compound & symmetry & system & method & γ_surf [J/m²] \\
\hline
Ti4N & Cmmm & (110) surface & r2SCAN+rVV10 & 2.4 \\
(001) Ag7Al3 surface & Pmmn, No. 59 & - & DFT-r2SCAN & 0.9 \\